| Crystal | Symmetry | System | Theory | Remark | Isotropic ²⁷Al HFCC [MHz] | b(²⁷Al) = (A_∥ − A_iso)/2 [MHz] |
|---|---|---|---|---|---|---|
| wurtzite AlN | P63mc | Re on Al's site, charge -1, spin 5/2, about C3v symmetry, nucleus: Al with 4 N at 1.85 to 1.90 Å, 3.22 Å from the atom with the most spin, mean of 3 alike | r2SCAN on HSE06 geometries | the isotropic part lacks core polarization | 6.27 | 0.58 |
| α-Al2O3 | R-3c | Ta on Al's site, charge -1, spin 3/2, about C3 symmetry, nucleus: Al with 6 O at 1.84 to 2.01 Å, 3.51 Å from the atom with the most spin, mean of 3 alike | PBEsol on HSE06 geometries | the isotropic part lacks core polarization | 9.43 | 0.69 |